Nb5S in Amm2 / GGA-PBE / degree of current spin polarization (negative when minority-spin dominated): 0.0 % / largest plasma frequency divided by the smallest: 2.52
Y5Si3 in P63/mcm / GGA-PBE / degree of current spin polarization (negative when minority-spin dominated): 0.0 %